Within PBEsol, LaSeO3F [P21/m] is found to have an electron effective mass of 2.73 m_e. The (100) surface of SrCo2Ga2 [I4/mmm] (4.1 Å film) was studied in HSE06, where its work function equals 3.2 eV. Within HSE06, monoclinic HgBa₂O₂Br₂ [C2/m, #12] is found to have a theoretical widest gap near the Fermi level of 4.920 eV and a theoretical gap between filled and empty levels of 4.920 eV. Within HSE06, a Sn_{Sb} center (8-fold site) in monoclinic AlCs₆Sb₃ [P2₁/m, #11] (1 in 12) is found to have a theoretical widest gap near the Fermi level of 0.956 eV, a theoretical gap between filled and empty levels of 0.956 eV, a net spin moment of the cell of 1 μB and a largest spin moment on one atom of 0.227 μB. A Cd_{Pd} center (8-fold site) in tetragonal In₃CuPd₄ [P4/mmm, #123] (1 in 16) was studied in r2SCAN, where its substitution energy equals 1.7 eV. An In_{Ag} center in tetragonal SnGaAg₂Sr [I4mm, #107] (1 in 10) was studied in r2SCAN, where its substitution energy equals -0.4 eV. Within r2SCAN, a neutral v_{Sn} center (next to 4 S and 2 Te) in monoclinic Sn₂Pb₃S₃Te₂ [Cm, #8] (30-atom cell) is found to have a mean outward shift of the defect site's first shell of neighbours of 0.195 Å and a largest shift of a host atom of 0.757 Å. Within r2SCAN, a neutral v_{Ga} center in hexagonal GaRuY [P6̄m2, #187] (36-atom cell, from the pure elements) is found to have a formation energy of 2.0 eV. A neutral As vacancy (site 5 of 5) in Ga4Al3P2As5 [Cm] (42-atom cell, from the pure elements) was studied in HSE06, where its formation energy equals 4.4 eV. The (110) surface of tetragonal Co₃WTi₄ [P4/mmm, #123] (6.4 Å film) was studied in r2SCAN+rVV10, where its work function equals 4.5 eV. Within M06-SX, triclinic Sn₂SiGe₃Se₁₂ [P1, #1] (remark: doubtful: it includes the strain energy of another functional's geometry) is found to have an energy of mixing from SnGe2Se6 and SnSi2Se6 in the C2/c structure of -0.515 meV/atom. A Cu_{Zn} center in monoclinic BiZnAg [C2/m, #12] (1 in 8) was studied in AM05 (remark: doubtful: it includes the strain energy of another functional's geometry), where its substitution energy equals 0.2 eV. Within PBEsol, trigonal V₃NbSr₅O₁₅ [P3m1, #156] (remark: doubtful: the cell and its end members may not have kept one structure) is found to have an energy of mixing from Sr5Nb4O15 and Sr5V4O15 in the P-3m1 structure of -9.965 meV/atom. Within PET-OMat-S (machine-learned potential), a neutral vanadium-on-Cu antisite in cubic CuV₃ [Pm3̄n, #223] (32-atom cell, V-rich) is found to have a formation energy of 0.0 eV. Within LDA, a Zn_{Al} center in cubic Al₃Co₃Si₄ [Im3̄m, #229] (1 in 12) is found to have a density of states within about 0.4 eV of the Fermi level of 0.293 states/eV per atom. A neutral Agᵢ center in tetragonal AgRhMg₅ [P4/mmm, #123] (28-atom cell, from the pure elements) was studied in MACE-MPA-0 (machine-learned potential), where its formation energy equals -0.8 eV.